Calculated properties

Compound & Space group & Case & Functional & Remark & Result \\
\hline
removal of one bromine atom from an isolated MoO2ClBr molecule to leave MoO2Cl & - & - & r2SCAN-D4//ωB97X-D3(BJ) & not checked against measurements & dissociation energy at 0 K 3.79 eV \\
IGZO (InGaZnO4) & P2/m & N_{O}, ordered cation arrangement, O site bonded to 2 Ga and 2 Zn at 1.99 Å on average, net magnetization 2 μB (q = +3), 1 μB (q = +2) & HSE06 & one charge is never the lowest (negative U); the spin is unsure; an unsure charge correction & E(+2/+3) - E_VBM 1.05 eV; E_CBM - E(+2/+3) 1.97 eV \\
Ga(O2CH) → Ga + O2CH (gas phase) & - & - & B2GP-PLYP-D3(BJ)//ωB97X-D3(BJ) & not checked against measurements & dissociation energy at 0 K 4.95 eV \\
uncovered (0001) face of cobalt & - & band of the rock of CH3 bonded to C (mixed with the C-C stretch of CH3 bonded to C; one mode per cell) at the reacting site after the step EtSH → SEt* + H* (EtSH dissociates at a bond to H), 0.8 nm² supercell & PBEsol & such values missed their lab check in r2SCAN+rVV10; the product may have lower forms & harm. freq. 936 cm-1 \\
reaction NiCp2* + H* → Ni(Cp)* + CpH* on Si-terminated NiSi2(111) & - & - & RPBE//rev-vdW-DF2 & this method puts whole depositions too far uphill & ΔE of reaction with adsorbates at infinite separation -1.62 eV \\
hydroxylated m-ZrO2(001) (7.5 bridging OH nm⁻²) & - & reaction O-H* + HfCl4 → O-HfCl3* + HCl (first ligand exchange), surface cell area 1.07 nm² & HSE06-D3(BJ)//r2SCAN+rVV10 & not checked against measurements & adsorption energy prior to reaction, negative for binding -2.99 eV; reaction energy with both reactants and products at infinite separation -1.81 eV; reaction energy from separated reactants to separated products, best site found -2.29 eV; energy of reaction from isolated reactants to adsorbed products, before any product desorbs -2.34 eV; desorption energy of the gas-phase product 0.52 eV \\
α-cristobalite SiO2(101) with a single-silanol density of 4.9 × 10^14 cm⁻² & - & etch step (*O)3Si(OH) + H2O(g) → (*O)2Si(OH)2 + *OH (H2O breaking the Si-O back bond), surface unit cell of 1.63 nm² & r2SCAN+rVV10 & - & silicon-oxygen distance in the transition-state geometry, for the bond that forms 1.81 Å; oxygen-hydrogen distance in the transition-state geometry, for the bond that forms 1.14 Å; oxygen-hydrogen distance in the transition-state geometry, for the bond that breaks 1.28 Å; silicon-oxygen distance in the transition-state geometry, for the bond that breaks 1.88 Å; lower limit of the imaginary vibrational frequency at the transition state 777 cm-1 \\
O-precovered Ru(0001) (0.25 ML, hcp sites, 2×2) & - & reacted MoO2Cl2 (split into ClMoO2 (on O and Ru) and Cl (on Ru)), at a coverage of 0.99/nm² & r2SCAN on r2SCAN+rVV10 geometries & other products may be lower & work function (WF) of the surface with the adsorbed species 5.52 eV \\
a-Al3O3N & - & reaction Al-O + H2O → Al-OH + H-O of one molecule with one Al-O bond, minimum over the sampled bonds of this type & rev-vdW-DF2 on r2SCAN+rVV10 geometries & barely checked against measurements; a learned potential made the glass; probably about 0.2 eV too low, to judge by coupled cluster on molecules; the search is unsure in glasses with a metal; the molecule may have easier ways to react; a higher saddle may lie on the way & transition state energy ETS (referenced to the free gas and pristine glass) 0.28 eV \\
gas-phase dissociation InH3(NCMe) → InH3 + MeCN & - & NCMe: acetonitrile & r2SCAN-D4//ωB97X-D3(BJ) & not checked against measurements & dissociation energy at 0 K 0.57 eV \\
H-terminated Ge(001)-(2×1) & - & band of the antisymmetric Ge-H stretch of GeH2 bonded to two Ge (2 modes per cell) at the reacting site before the step H* + H* → H2(g) (with both atoms from the first of two neighbouring top atoms that aren't dimerised (GeH-H and GeH-H); each site atom also has an outer H), 2.6 nm² supercell & r2SCAN+rVV10 & - & intensity-weighted band centre (harmonic) 2097 cm-1; Morse-corrected vibrational frequency 2017 cm-1; harmonic wavenumber ν̃ of the deuterated analogue (D instead of H) 1495 cm-1 \\
(-111)-oriented monoclinic HfO2 after surface hydroxylation (2.3 × 10¹⁴ terminal and 2.3 × 10¹⁴ bridging OH groups/cm²) & - & surface O atom (bonded to O and 3 Hf; 1.4 Å below the adsorbate-free surface's top heavy atom) beside reacted F2 (split into 2 × F (on Hf)), at a coverage of 0.76/nm² & r2SCAN ΔSCF on r2SCAN+rVV10 geometries & its lab check passed, but had no case like this; other products may be lower; less sure, as electrons probably drifted into a level that the hole pulls down & O 1s BE (vs. E_vac of the adsorbate-free surface, one-point calibration to experiment) 538.18 eV; O 1s relative binding energy (substrate line set to zero) 2.97 eV; final-state relaxation term in BE(O 1s) − BE(substrate O 1s) 0.67 eV \\
pair of neutral He and Ir atoms in vacuum & - & in the lowest electronic state located & scalar-relativistic r2SCAN & - & E(next) − E(lowest) for the electron configurations found at R = 0.2 Å 0.95 eV; E(next) − E(lowest) for the electron configurations found at R = 0.25 Å 0.72 eV; E(next) − E(lowest) for the electron configurations found at R = 0.3 Å 0.39 eV; E(next) − E(lowest) for the electron configurations found at R = 0.35 Å 0.02 eV; E(next) − E(lowest) for the electron configurations found at R = 0.4 Å 0.41 eV; E(next) − E(lowest) for the electron configurations found at R = 0.45 Å 0.76 eV \\
HI* + O* → OH* + I* on Cu(111) & - & - & rev-vdW-DF2 & not checked against measurements & ΔE of reaction with adsorbates at infinite separation -2.16 eV \\
EtI adsorbed on bare θ-TaN(0001), ending in Ta & - & coverage 1.12 per nm², intact & vdW-DF2 & the surface is metastable, as it has a lower form; at best metastable, as a reacted form is lower in r2SCAN+rVV10 & shortest I-Ta bond length between adsorbate and surface 2.92 Å \\
binding of the CH2N5⁻ anion to [Hg(H2O)6]²⁺ yielding [Hg(CH3N5)(OH)(H2O)2]⁺ + 3 H2O in water & - & ligand, in any protonation state: 5-aminotetrazolate & ωB97M-V/SMD//B3LYP-D4 with 12 explicit outer waters plus a DLPNO-CCSD(T) correction found without them & the same calculation in ωB97M-V/SMD missed its lab check; the method's mean absolute error on like measurements is 2.3 log units & binding constant expressed as log10 K at 25 °C 10.6 \\
a shorted capacitor of polar (Pca21) Hf0.5Zr0.5O2 (001) between Ti-ended TiN(111) electrodes & - & 8 cation planes thick, ordered alloy, rock-salt TiN strained to fit the film, abrupt single-domain model, polarization counted from cubic fluorite, with 1 O removed for each outermost cation at its top interface, polarized toward the top interface & r2SCAN+rVV10 & not checked against measurements; a band edge is near the Fermi level in r2SCAN+rVV10, so carriers may spill into the film & out-of-plane zero-field polarization of the structure at the film center, relative to cubic fluorite 47.0 μC/cm2; D (mid-film) 45.3 μC/cm2 \\
the gas-phase reaction GaMe(OMe)2 → Ga(OMe)2 + Me & - & - & ωB97M(2)//PBE0-D3(BJ) & not checked against measurements & ΔH_diss(298 K) of the bond 325.5 kJ/mol \\
Ba-doped, O-deficient tetragonal Hf0.5Zr0.5O2 (P42/nmc) with Ba on 3.12% of cation sites and compensating vacancies on 1.56% of O sites & - & polar-phase (001) in-plane lattice, ε∥ = 0%, this phase in its lowest-energy epitaxial orientation, single quasirandom Zr16Hf15BaO63 supercell & r2SCAN & not checked against measurements; the tetragonal cell is distorted, and is tetragonal only on average & min(apc, bpc, cpc) 5.054 Å; length of the middle pseudocubic axis 5.139 Å; longest edge of the pseudocubic cell 5.288 Å \\
the reaction NCCN* → 2 CN* on Mo(321) & - & - & harmonic transition-state theory on optB88-vdW//rev-vdW-DF2 & the same calculation in rev-vdW-DF2 missed its lab check on barriers & log10 of the rate constant of the forward reaction in s⁻¹ at 200 °C 12.8; log10 of the rate constant of the forward reaction in s⁻¹ at 300 °C 12.9; log10 of the rate constant of the forward reaction in s⁻¹ at 400 °C 12.9; log10(k_rev/s⁻¹) at 300 °C, per site at unit coverages -0.1 \\
Mg-for-Ga substitution at the (21-30) 180° domain wall of wurtzite-structure GaN & - & stepped IDB* (a kink each 2½ cells), propagating through movement of those kinks, net defect charge -1, one defect in each 87 Å² of wall & r2SCAN+rVV10 & not checked against measurements; uncorrected for its images' field, which can attract the wall & binding energy of the defect to the domain wall, positive for attraction 0.089 eV; unsigned energy difference of the defect between the two domains 0.000 eV \\
SiGe (F-43m) with In on 3.7% of the Si sites (8.7×10²⁰ cm⁻³) & - & ordered alloy, periodic array of neutral dopants, at the undoped r2SCAN lattice & r2SCAN & not checked against measurements & change in Fermi level penetration into the valence band caused by the spin–orbit interaction (undoped host, rigid-band model, matched hole concentration) 0.055 eV \\
a-In-Zn-O (cation ratio In:Zn = 1:1) & - & O atom (bonded to 3 In; 3.44 Å from the defect) at an O vacancy (charge +2; the missing O was bonded to 3 In and 1 Zn; nearest metals Zn at 2.1 Å, In at 2.2 Å, In at 2.5 Å, In at 2.7 Å and Zn at 3.4 Å) & LAK on r2SCAN geometries & such values missed their lab check; a learned potential made the glass & ¹⁷O quadrupolar coupling constant C_Q -2.40 MHz \\
GaAs (F-43m) with Si on 6.25% of the Ga sites (1.4×10²¹ cm⁻³) & - & periodic array of neutral dopants, at the undoped r2SCAN lattice, no spin-orbit coupling & LAK on r2SCAN geometries & the same calculation in HSE06 missed its lab check & computed ΔEg on doping (host-like band edges) -0.074 eV \\
aluminum nitride (AlN) & P63mc & ordered alloy with Ga substituting for 1 of 2 Al atoms, hexagonal wurtzite, P3m1-symmetric AlGaN2 cell with no net charge, containing pure Ga (0001) atomic layers, stretched along [0001], free of lateral and shear stress & r2SCAN & - & stored elastic energy at 15% elongation 239.1 meV per atom; stored elastic energy at 16.2% elongation 270.3 meV per atom; stored elastic energy at 17.5% elongation 300.2 meV per atom \\
dissociation step *CHCHO → *HCO + *CH on the (111) facet of Ir & - & - & harmonic transition-state theory on RPBE//rev-vdW-DF2 & - & log10 of the rate constant of the forward reaction in s⁻¹ at 200 °C 6.4; log10 of the rate constant of the forward reaction in s⁻¹ at 300 °C 7.5; log10 of the rate constant of the forward reaction in s⁻¹ at 400 °C 8.3; log10(k_rev/s⁻¹) at 300 °C, per site at unit coverages 3.3 \\
F⁻-induced Ge-Ge bond breaking in GeH(GeH3)F-GeH3 (a germanium cluster model) in water & - & microsolvated by 3 extra waters, 1 mol/L etchant, associative route & LC-ωPBE-D3(BJ)/SMD//B3LYP-D4 & this method missed its lab check; ωB97M-V's barriers for Ge and SiGe are far above those from measured etch rates & Gibbs free energy of activation ΔG‡ at 25 °C for the greatest climb from the reactants or any previously reached minimum 144.9 kJ/mol; log10 k (Eyring, per bond, k in s⁻¹, 25 °C, 1 M etchant) -12.6 \\
SnO2 (P42/mnm) with Ti on 6.25% of the Sn sites (1.7×10²¹ cm⁻³) & - & periodic array of neutral dopants, at the undoped r2SCAN lattice, no spin-orbit coupling & TASK on r2SCAN geometries & the same calculation in HSE06 missed its lab check & computed ΔEg on doping (host-like band edges) 0.166 eV \\
rhombohedral LN & R3c & Ti_{Nb} & r2SCAN & - & number of unpaired electrons in the +3 charge state 0.0; number of unpaired electrons in the +2 charge state 1; number of unpaired electrons in the +1 charge state 0.0; number of unpaired electrons in the -1 charge state 0.0 \\
gallium(III) arsenide (GaAs) & - & N_{As}, neutral defects at 1e20 cm⁻³ & r2SCAN + T-matrix and Boltzmann transport & this method missed its lab check & average phonon-defect scattering rate at 0.5 THz due to the mass difference only 0.0081 ns⁻¹; average phonon-defect scattering rate at 1 THz due to the mass difference only 0.14 ns⁻¹; average phonon-defect scattering rate at 1.5 THz due to the mass difference only 0.80 ns⁻¹; average phonon-defect scattering rate at 2 THz due to the mass difference only 4.1 ns⁻¹; average phonon-defect scattering rate at 3 THz due to the mass difference only 20 ns⁻¹; average phonon-defect scattering rate at 4 THz due to the mass difference only 7.0 ns⁻¹ \\
SiGe (F-43m) with 6.25% of the Ge atoms replaced by Al (1.5×10²¹ cm⁻³) & - & ordered alloy phase, periodic dopants in the neutral charge state, undoped r2SCAN lattice vectors, spin-orbit effects omitted & LAK on r2SCAN geometries & the same calculation in HSE06 missed its lab check & computed band gap change of the undoped host at the same hole concentration in a jellium background 0.030 eV; optical effective mass of the undoped host with the same number of holes in a jellium background 0.365 m_0; unscreened intraband plasma energy ħω_p of the undoped host cell charged with an equal number of holes in jellium 2.35 eV \\
tin-doped Si3Ge (P-4m2) with [Sn_Si] = 1.5×10²¹ cm⁻³ (4.17% of that sublattice) & - & ordered alloy, periodic array of neutral dopants, site beside 2 Si and 2 Ge, at the undoped r2SCAN lattice, site symmetry mm2, no spin-orbit coupling & r2SCAN & not checked against measurements; another form is close in energy, and other methods may prefer it & v_doped/v_undoped (conduction band velocity, supercell folding corrected, at the filling level for one electron per dopant) 1; conduction-band spectral weight after unfolding, at the energy one electron per impurity atom would reach 97 %; Sn character of the conduction band at the Fermi level corresponding to one electron per dopant 4.0 %; projected weight of the undoped conduction band on the atom to be replaced, at the level one electron per dopant would reach 3.0 % \\